First-principles data

[r2SCAN] Ti4AuSiN2 (#187): electrons per atom (filled shells, Ti 3d) = 2.8, band centre from the Fermi level (filled shells, Ti 3d) = -2.87 eV, electrons per atom (filled shells, Au 5d) = 9.6, band centre from the Fermi level (filled shells, Au 5d) = -5.02 eV, electrons per atom (filled shells, Si 3p) = 2.9, band centre from the Fermi level (filled shells, Si 3p) = -3.82 eV
[r2SCAN] Zr2Ir3Al9 (#63): electrons per atom (filled shells, Zr 4d) = 3.2, band centre from the Fermi level (filled shells, Zr 4d) = -2.67 eV, electrons per atom (filled shells, Ir 5d) = 8.2, band centre from the Fermi level (filled shells, Ir 5d) = -3.99 eV, electrons per atom (filled shells, Al 3p) = 2.2, band centre from the Fermi level (filled shells, Al 3p) = -4.41 eV
[r2SCAN] ZrTi5Fe6 (Cmmm): electrons per atom (filled shells, Zr 4d) = 3.3, band centre from the Fermi level (filled shells, Zr 4d) = -2.87 eV, electrons per atom (filled shells, Ti 3d) = 2.9, band centre from the Fermi level (filled shells, Ti 3d) = -2.45 eV, electrons per atom (filled shells, Fe 3d) = 7.0, band centre from the Fermi level (filled shells, Fe 3d) = -2.07 eV
[r2SCAN] Mg6AlO8 (Fm-3m): electrons per atom (filled shells, Al 3p) = 0.6, band centre from the Fermi level (filled shells, Al 3p) = -3.08 eV, electrons per atom (filled shells, O 2p) = 5.4, band centre from the Fermi level (filled shells, O 2p) = -1.78 eV
[r2SCAN] Rh3Ir2Pt4 (#12): electrons per atom (filled shells, Rh 4d) = 8.2, band centre from the Fermi level (filled shells, Rh 4d) = -3.03 eV, electrons per atom (filled shells, Ir 5d) = 7.8, band centre from the Fermi level (filled shells, Ir 5d) = -3.68 eV, electrons per atom (filled shells, Pt 5d) = 8.8, band centre from the Fermi level (filled shells, Pt 5d) = -3.95 eV
[r2SCAN] ordered Hf0.5Zr0.5Pt (#38): electrons per atom (filled shells, Hf 5d) = 2.9, band centre from the Fermi level (filled shells, Hf 5d) = -2.94 eV, electrons per atom (filled shells, Zr 4d) = 3.0, band centre from the Fermi level (filled shells, Zr 4d) = -2.85 eV, electrons per atom (filled shells, Pt 5d) = 8.8, band centre from the Fermi level (filled shells, Pt 5d) = -4.16 eV
[r2SCAN] TiVAl6 (#123): electrons per atom (filled shells, Ti 3d) = 3.2, band centre from the Fermi level (filled shells, Ti 3d) = -2.01 eV, electrons per atom (filled shells, V 3d) = 4.2, band centre from the Fermi level (filled shells, V 3d) = -1.64 eV, electrons per atom (filled shells, Al 3p) = 2.2, band centre from the Fermi level (filled shells, Al 3p) = -4.20 eV
[r²SCAN+U] NiNb3(PO4)6 (#1): electrons per atom (filled shells, O 2p) = 5.0, band centre from the valence band top (filled shells, O 2p) = -3.25 eV
[r2SCAN] CaAgAuGa2 (Imm2): electrons per atom (filled shells, Ga 4p) = 2.6, band centre from the Fermi level (filled shells, Ga 4p) = -3.02 eV
[r2SCAN] NASICON Ti2(PO4)3: electrons per atom (filled shells, Ti 3d) = 1.9, band centre from the Fermi level (filled shells, Ti 3d) = -3.95 eV, electrons per atom (filled shells, P 3p) = 1.0, band centre from the Fermi level (filled shells, P 3p) = -5.11 eV, electrons per atom (filled shells, O 2p) = 4.9, band centre from the Fermi level (filled shells, O 2p) = -2.88 eV
[r²SCAN+rVV10] MgZrCl6 (#163): electrons per atom (filled shells, Zr 4d) = 2.4, electrons per atom (filled shells, Cl 3p) = 5.5, band centre from the valence band top (filled shells, Cl 3p) = -1.38 eV
[r2SCAN] AuZn3 (#59): electrons per atom (filled shells, Au 5d) = 9.8, band centre from the Fermi level (filled shells, Au 5d) = -5.53 eV, electrons per atom (filled shells, Zn 3d) = 10, band centre from the Fermi level (filled shells, Zn 3d) = -8.02 eV
[r2SCAN] Zr3RhPd2Zn3 (#189): electrons per atom (filled shells, Zr 4d) = 3.2, band centre from the Fermi level (filled shells, Zr 4d) = -2.28 eV, electrons per atom (filled shells, Rh 4d) = 8.6, band centre from the Fermi level (filled shells, Rh 4d) = -2.65 eV, electrons per atom (filled shells, Pd 4d) = 9.2, band centre from the Fermi level (filled shells, Pd 4d) = -3.97 eV
[r2SCAN] tau-Ni21Sn2B6: electrons per atom (filled shells, B 2p) = 2.8, band centre from the Fermi level (filled shells, B 2p) = -4.80 eV
[r2SCAN] bcc Ag: electrons per atom (filled shells, Ag 4d) = 9.9, band centre from the Fermi level (filled shells, Ag 4d) = -4.76 eV
[r²SCAN+U+rVV10] CsMgCo2Br8 (#2): electrons per atom (filled shells, Cs 5p) = 6.0, band centre from the Fermi level (filled shells, Cs 5p) = -6.64 eV, electrons per atom (filled shells, Co 3d) = 7.2, band centre from the Fermi level (filled shells, Co 3d) = -3.41 eV, electrons per atom (filled shells, Br 4p) = 5.5, band centre from the Fermi level (filled shells, Br 4p) = -1.60 eV
[r2SCAN] La2YRhAl3Si2 (Amm2): electrons per atom (filled shells, La 5d) = 2.3, band centre from the Fermi level (filled shells, La 5d) = -2.48 eV, electrons per atom (filled shells, La 4f) = 0.2, band centre from the Fermi level (filled shells, La 4f) = -1.85 eV, electrons per atom (filled shells, Y 4d) = 2.1, band centre from the Fermi level (filled shells, Y 4d) = -2.49 eV
[r2SCAN] Pu2Rh3Al (#166): electrons per atom (filled shells, Al 3p) = 1.8, band centre from the Fermi level (filled shells, Al 3p) = -3.16 eV
[r2SCAN] Y2Ru3Ir (P63/mmc): electrons per atom (filled shells, Y 4d) = 2.1, band centre from the Fermi level (filled shells, Y 4d) = -2.49 eV, electrons per atom (filled shells, Ru 4d) = 7.3, band centre from the Fermi level (filled shells, Ru 4d) = -2.62 eV, electrons per atom (filled shells, Ir 5d) = 7.9, band centre from the Fermi level (filled shells, Ir 5d) = -2.98 eV
[r²SCAN+U] NiSn3F9 (Cc): electrons per atom (filled shells, F 2p) = 5.6, band centre from the valence band top (filled shells, F 2p) = -4.69 eV
[r2SCAN] La3PdAu3 (#44): electrons per atom (filled shells, Au 5d) = 9.5, band centre from the Fermi level (filled shells, Au 5d) = -5.00 eV
[r2SCAN] BiSnO2F (#11): electrons per atom (filled shells, Bi 6s) = 1.8, band centre from the valence band top (filled shells, Bi 6s) = -9.52 eV, electrons per atom (filled shells, Bi 6p) = 1.3, band centre from the valence band top (filled shells, Bi 6p) = -4.89 eV, electrons per atom (filled shells, Sn 5s) = 1.5, band centre from the valence band top (filled shells, Sn 5s) = -4.54 eV
[r2SCAN] CrRh4ZnGa2 (#123): electrons per atom (filled shells, Ga 4s) = 1.2, band centre from the Fermi level (filled shells, Ga 4s) = -7.54 eV, electrons per atom (filled shells, Ga 4p) = 2.3, band centre from the Fermi level (filled shells, Ga 4p) = -4.14 eV
[r²SCAN+rVV10] Mg(N3)2·6H2O (#69): electrons per atom (filled shells, O 2p) = 5.1, band centre from the valence band top (filled shells, O 2p) = -4.17 eV, electrons per atom (filled shells, N 2p) = 3.2, band centre from the valence band top (filled shells, N 2p) = -3.99 eV, electrons per atom (filled shells, H 1s) = 0.4, band centre from the valence band top (filled shells, H 1s) = -7.50 eV
[r2SCAN] Mg6Rh (#63): electrons per atom (filled shells, Rh 4d) = 9.1, band centre from the Fermi level (filled shells, Rh 4d) = -2.12 eV
[r2SCAN] La3Pt4Zn2 (C2/m): electrons per atom (filled shells, La 5d) = 2.2, band centre from the Fermi level (filled shells, La 5d) = -2.99 eV, electrons per atom (filled shells, La 4f) = 0.2, band centre from the Fermi level (filled shells, La 4f) = -2.44 eV, electrons per atom (filled shells, Pt 5d) = 9.1, band centre from the Fermi level (filled shells, Pt 5d) = -3.29 eV
[r²SCAN+rVV10] Cs2S5 (#19): electrons per atom (filled shells, Cs 5p) = 6.0, band centre from the valence band top (filled shells, Cs 5p) = -8.02 eV, electrons per atom (filled shells, S 3p) = 4.4, band centre from the valence band top (filled shells, S 3p) = -3.07 eV
[r2SCAN] Eu2Hf2O7 (Fd-3m): electrons per atom (filled shells, Eu 5d) = 1.1, band centre from the valence band top (filled shells, Eu 5d) = -2.95 eV, electrons per atom (filled shells, Eu 4f) = 6.2, band centre from the valence band top (filled shells, Eu 4f) = -1.04 eV, electrons per atom (filled shells, Hf 5d) = 1.7, band centre from the valence band top (filled shells, Hf 5d) = -3.39 eV
[r2SCAN] ordered Sr0.5Ca0.5MgAg2 (#166): electrons per atom (filled shells, Ag 4d) = 9.9, band centre from the Fermi level (filled shells, Ag 4d) = -5.19 eV
[r²SCAN+rVV10] C8H8DyNO9 (P-1): electrons per atom (filled shells, C 2p) = 2.4, band centre from the valence band top (filled shells, C 2p) = -5.62 eV, electrons per atom (filled shells, O 2p) = 4.8, band centre from the valence band top (filled shells, O 2p) = -3.64 eV
[r2SCAN] V4InC3 (P63/mmc): electrons per atom (filled shells, C 2p) = 3.3, band centre from the Fermi level (filled shells, C 2p) = -4.57 eV
[r2SCAN] Sc4TiAl (#65): electrons per atom (filled shells, Sc 3d) = 1.9, band centre from the Fermi level (filled shells, Sc 3d) = -1.07 eV, electrons per atom (filled shells, Ti 3d) = 2.8, band centre from the Fermi level (filled shells, Ti 3d) = -1.21 eV, electrons per atom (filled shells, Al 3p) = 2.8, band centre from the Fermi level (filled shells, Al 3p) = -2.01 eV